| Crystal | Case | Method | Remark | Result |
|---|---|---|---|---|
| substrate-free alpha-Ga2O3 film (R-3c corundum) with (01-12) orientation and 14 layers of cations | clean slab, indexed to a 5.0 × 5.0 × 13.4 Å bulk cell | r2SCAN+rVV10 | not checked against measurements | average bond length of 3-fold coordinated surface O 1.94 Å; average q_Bader of surface O bound to 3 cations -1.26 e; average bond length of 4-fold coordinated surface O 2.02 Å; average q_Bader of surface O bound to 4 cations -1.29 e |
| low-density amorphous InGaZnO4 (5.53 g/cm³) | O atom (neighbours Ga at 1.84 Å (which has 4 O), Zn at 1.92 Å (4 O), In at 2.07 Å (5 O)), quenched, defect-free, sample ID 8 | LAK ΔSCF on r2SCAN geometries | not checked against measurements; a learned potential made the glass | O 1s chemical shift in binding energy, referenced to the average of all O sites in the defect-free film 0.52 eV |
| gaseous WCl3(OH)⁺ | cation of: trichloro(hydroxo)tungsten | ωB97M-V//ωB97X-D3(BJ) | - | multiplicity of the electronic ground state 2 |
| NH3* dissociation to NH2* + H* on O/Ru(10-15) with 8.9 O atoms/nm² | slab area 1.35 × 10⁻¹⁴ cm² per cell | harmonic transition-state theory on RPBE//rev-vdW-DF2 | the barrier may be too high, as the path starts above the reactants' lowest state; the layer rearranges into a higher form than its reference, and a lower one may exist; the search may have missed a lower arrangement of the layer; any barrier to entering the layer is left out | common logarithm of the reaction probability per surface collision from the gas phase at 300 °C, layer blocking not included -8.0 |
| aqueous conversion of [Al(C5H7O2)(OH)(H2O)3]⁺ (octahedral, singlet, ligand bound by 2 carbonyl O) to [Al(C5H7O2)(OH)(H2O)2]⁺ (trigonal bipyramidal, singlet, ligand bound by 2 carbonyl O) | balanced by liquid water; ligand, in any protonation state: acetylacetonate | ωB97M-V/SMD//B3LYP-D4 with no outer waters | not checked against measurements | ΔG⦵ at 25 °C 10.9 kJ/mol |
| gaseous BBr3(CO) | name: tribromo(carbonyl)boron | binary-encounter-Bethe (BEB) theory on Hartree-Fock orbitals with an ωB97M-V threshold | not checked against measurements | σ_max (total electron-impact ionization) 15.5 Å²; peak position of the electron-impact ionization cross section 68 eV |
| pair of neutral As and Bi atoms in vacuum | lowest electronic state found, classical scattering, repulsive part of the potential, vs. center-of-mass energy | scalar-relativistic CCSD(T) | not checked against measurements | momentum-transport cross section for collisions at 100 eV 5.14 Å²; momentum-transport cross section for collisions at 300 eV 3.33 Å² |
| vacant O site near the boundary between non-crystalline Al2O3 and non-crystalline InGaZn4O7 | 0.2 Å into the amorphous InGaZn4O7 from interface 2, total charge 0, reaction: the O vacancy + H2 → 2 H on its cations | HSE06 | one path at one site in one model; an end point may not be fully relaxed; the path dips below its end; not checked against measurements | reverse barrier 0.71 eV; reaction energy, ΔE 0.04 eV |